Simulation summary

When gaseous [ZnHEt]2 is calculated with PBE0-D3(BJ), the shortest Zn-H distance (centre to ligand) is 1.731 Å, the longest Zn-H distance (centre to ligand) is 1.761 Å, the Zn-C distance (centre to ligand) is 1.944 Å, the intrinsic atomic orbital charge on the central Zn is 1.19 e, the Bader charge on the central Zn is 0.80 e and the distance between the two central atoms is 2.441 Å.